crystal & space group & system & expt. & functional & remark & ΔE$_f$ [eV/atom] \\
\hline
BeZnSeTe & P3m1, #156 & - & - & r²SCAN & doubtful: it includes the strain energy of another functional's geometry & -0.67 \\
Ta$_2$VB$_6$ & R-3m, #166 & - & - & PBE & - & -0.67 \\
B19 MoPt & - & - & - & PBE & - & -0.32 \\
ZrScCo4Si4 & Cmmm & - & - & PBEsol & - & -0.87 \\
BaSr$_2$Al$_3$Si$_3$H$_3$ & R3, #146 & - & - & PET-OMAD-S (machine-learned potential) & - & -0.47 \\
ZrScN$_2$ & P4/mmm, #123 & (1,1) superlattice & - & PET-OMat-S (machine-learned potential) & - & -1.94 \\
TaNbC2 & P-4m2 & - & - & PBE & - & -0.09 \\
AgCuSn$_3$ & P3m1, #156 & - & - & r²SCAN & - & 0.17 \\
B1 HfN & - & - & formation enthalpy = -371 kJ/mol & WC & - & -2.14 \\
TiRuPtSi$_2$ & I-4m2, #119 & - & - & PBE+SOC & doubtful: it includes the strain energy of another functional's geometry & -0.61 \\
RhPtTi$_2$ & P4/mmm, #123 & - & - & PBEsol & - & -0.78 \\
ZrSnS$_4$ & I-4, #82 & - & - & PBEsol & - & -0.73 \\
ZrNbCN & P3m1, #156 & - & - & r²SCAN & - & -1.20 \\
delta-Pd2Al3 & P-3m1 & - & - & LDA & - & -0.82 \\
CaGaC & P4/nmm, #129 & - & - & r2SCAN+D3(BJ) & - & 0.24 \\
SnO$_2$ & Cc, #9 & - & SnO2 (P42/mnm): formation enthalpy = -1.995 eV/atom (298 K) & revTPSS & doubtful: it includes the strain energy of another functional's geometry & -1.35 \\